DFT results

Compound & System & Functional & Remark & NQCC C_Q for ¹⁷O [MHz] & EFG asymmetry parameter η \\
\hline
indium gallium oxide (amorphous, 1 In per 5 Ga) & O atom (bonded to 3 Ga; 3.48 Å from the defect) (the lower in coupling of 2 such) at an O vacancy (charge +2; the missing O was bonded to 3 Ga; nearest metals Ga at 2.2 Å, Ga at 2.6 Å, Ga at 2.9 Å, Ga at 3.1 Å and Ga at 3.1 Å) & r2SCAN meta-GGA & such values missed their lab check; a learned potential made the glass & 5.62 & 0.38 \\